Simulation summary

With r2SCAN, we obtain for a (100)-cut slab of Y<sub>2</sub>Pd<sub>2</sub>In intermetallic (~8 Å thick, outermost Pd replaced by Ge) an electron work function of 3.5 eV.
Calculations on a neutral Hf-on-Zn antisite defect (Hf<sub>Zn</sub>) (site 3 of 4) in HfZr<sub>2</sub>NbZn<sub>8</sub> intermetallic in Cm (supercell of 36 atoms) with vdW-DF3-opt2 yield an electronic DOS in a window of about ±0.4 eV centered on the Fermi energy of 0.863 states/eV per atom.
Calculations on Tl2MnCl2Br4 in I4/mmm with r²SCAN+rVV10 (remark: doubtful: it includes the strain energy of another functional's geometry) yield an E<sub>form</sub> of -1.2 eV per atom.
With PBEsol, we obtain for Mg6Pt8ZnCd in Cmmm an E<sub>form</sub> of -0.7 eV per atom.
With LDA, we obtain for a 2D slab of zirconium tin sulfide ZrSn<sub>2</sub>S<sub>6</sub> in P-31m (layer count 2) an E<sub>vac</sub> − E<sub>CBM</sub> of 6.2 eV.
Calculations on a neutral Ni-on-Al antisite defect (Ni<sub>Al</sub>) in NbCo<sub>3</sub>Ni<sub>3</sub>Al intermetallic in Amm2 (supercell of 32 atoms) with PBEsol yield a mean outward relaxation of the nearest neighbours around the defect of -0.029 Å and a maximum host-atom displacement of 0.047 Å.
Calculations on Zr<sub>2</sub>HfS<sub>2</sub>Te<sub>4</sub> in Cm with r²SCAN+D3(BJ) yield a mean atomic volume of 28 Å³/atom.
Calculations on Y3CuSiSe7 in P63 with HSE06 yield a calculated maximum gap around the Fermi energy of 2.437 eV and a calculated electronic gap between occupied and empty levels of 2.437 eV.
Calculations on the (100) surface of SrIrCoB2 in I-4m2 (7.5 Å film) with LDA yield an electron work function of 4.3 eV.
With SOGGA, we obtain for La<sub>5</sub>Ge<sub>2</sub>Sb in Fmmm an electronic DOS in a window of about ±0.4 eV centered on the Fermi energy of 1.185 states/eV per atom.
With r²SCAN+rVV10, we obtain for the (100) surface of ZrMo<sub>4</sub> intermetallic in I4/m (14.3 Å thick film) a specific surface energy of 3.0 J m-2.
Calculations on a neutral Ba vacancy (V<sub>Ba</sub>) (site 1 of 2) in Ba<sub>6</sub>PtAu<sub>2</sub>Zn intermetallic in R3 (supercell of 30 atoms) with vdW-DF2 yield an electronic DOS in a window of about ±0.4 eV centered on the Fermi energy of 0.790 states/eV per atom.